According to DFT-r2SCAN, P on Ge's site next to interstitial F in zinc-blende SiGe [F-43m] (an ordered alloy, charge 0) (remark: such values missed their lab check; one k-point can split like atoms by about 0.3 eV) has an initial-state Ge 2p binding-energy shift from the perfect crystal (mean over 3 atoms 2.5 Å from the defect's centre) of -0.19 eV, an initial-state Ge 2p binding-energy shift from the perfect crystal (one atom 4.5 Å from the defect's centre) of 0.09 eV, an initial-state Ge 2p binding-energy shift from the perfect crystal (mean over 3 atoms 4.7 Å from the defect's centre) of -0.11 eV and an initial-state Ge 2p binding-energy shift from the perfect crystal (one atom 6.1 Å from the defect's centre) of -0.14 eV.

At the DFT-r2SCAN level, Hf on Ge's site in diamond-cubic Ge [Fd-3m] (at the measured lattice, charge 0) (remark: such values missed their lab check; one k-point can split like atoms by about 0.3 eV) shows an initial-state Ge 2p binding-energy shift from the perfect crystal (mean over 4 atoms 2.6 Å from the defect's centre) of -0.71 eV, an initial-state Ge 2p binding-energy shift from the perfect crystal (mean over 6 atoms 4.0 Å from the defect's centre) of 0.02 eV, an initial-state Ge 2p binding-energy shift from the perfect crystal (mean over 5 atoms 4.1 Å from the defect's centre) of 0.02 eV and an initial-state Ge 2p binding-energy shift from the perfect crystal (mean over 2 atoms 4.7 Å from the defect's centre) of 0.02 eV.